Calculations on gallane (space group Fd-3m) with HSE06@PBE yield a calculated E_gap of 1.11 eV.

Calculations on the (110) surface of Fe3Sn (space group Fm-3m) (6.3 Å film) with SevenNet-0 (machine-learned potential) yield a surface formation energy of 1.34 J/m2.

With DFT-r2SCAN, we obtain for Cs4SnGeICl11 (space group Cm) a crystal density of 3.480 g/cm³, a mean NN distance of 2.694 Å, an a-axis length of 12.86 Å, a lattice parameter b of 7.585 Å, a unit-cell edge length c of 12.77 Å and a conventional-cell β of 108.1 °.

Calculations on an O-on-N substitution in CNTi2 (space group P4/mmm) (25% O doping) with DFT (LDA) yield a DOS within ~0.4 eV of E_F of 0.341 states/eV per atom.

With DFT (LDA), we obtain for a neutral missing P atom (next to 4 In) in ordered In0.75Ga0.25P0.75As0.25 (space group R3m) (32 atoms/cell) a calculated HOMO-LUMO energy gap ΔE_HL of 0.000 eV.

With AM05, we obtain for ordered HgSe0.25S0.75 (space group P-43m) a formation energy per atom of -0.25 eV atom⁻¹.

Calculations on the (10-10) surface of RhCo2 (space group P-3m1) (8.9 Å film) with DFT-r2SCAN yield an electron work function of 4.78 eV.

With DFT (LDA), we obtain for a B-on-C substitution (next to 5 Ti and 1 Zr) in CNTiZr (space group P4mm) (1 out of 8) (remark: doubtful: it includes the strain energy of another functional's geometry) a ΔE_sub of 0.75 eV.

With DFT (LDA), we obtain for a sheet of NbSe2 an electron work function of 5.78 eV.

Calculations on a neutral Cu interstitial defect in ordered Sn0.375Ge0.625 (space group Amm2) (32 atoms/cell) with DFT-PBE yield a maximum host-atom displacement Δr_max of 0.112 Å.

With DFT-r2SCAN, we obtain for a neutral missing Se atom in ordered AgIn0.5Ga0.5Se2 (space group I-4) (32-site supercell, all Δμ = 0 relative to the elemental phases) (remark: doubtful: it includes the strain energy of another functional's geometry) an E_form of 2.23 eV.

With DFT-PBE, we obtain for the (10-10) face of MoN2V (space group P63/mmc) (7.3 Å slab) a mean NN distance of 2.047 Å, a z_max − z_min of the slab's atomic positions of 6.231 Å and a minimum interatomic distance of 1.989 Å.